## Nb1 O4 W1 in Cmmm, (001) biaxial strain, ε = -2.4%
PBE results
d_max from W to its first coordination shell: 2.041 Å
ε⊥ (normal to the (001) plane): 2.381 %

## alpha-quartz SiO₂ in P3₁21
GW (G₀W₀@PBEsol) results
calculated band gap Eg: 8.71 eV
experiment: band gap 9.0 eV (quartz, approximate)

## Ag1 S1 in I4₁/acd
RPBE results
remark: doubtful
average DOS within approximately ±0.4 eV of the Fermi level: 0.415 states/eV per atom

## Sr2Sc2CAs2 in P-6m2
PBE results
remark: doubtful
average DOS within approximately ±0.2 eV of the Fermi level: 0.197 states/eV per atom

## Cr5FeSe3Te3 in P3m1
PET-OMat-S (machine-learned potential) results
elastic constant C44: 21.50 GPa
Poisson's ratio (Hill): 0.340
polycrystalline P-wave velocity: 3.686 km/s
polycrystalline shear wave velocity: 1.815 km/s
Debye temperature ΘD from the average sound velocity: 220.6 K

## Fe6 Ga1 Sb1 in P6̄m2, alternating spin-up and spin-down (0001) planes
PBEsol results
net spin moment: 0.03 μB per atom

## Ge2Sb2Se5 in Cm
optB88-vdW results
remark: doubtful: the gap is so narrow that the bands may be crossed or inverted
calculated band gap Eg: 0.10 eV

## cubic SrHfO₃
GW (G₀W₀@PBE) results
calculated band gap Eg: 5.51 eV
experiment: band gap 6.1 eV (cubic perovskite)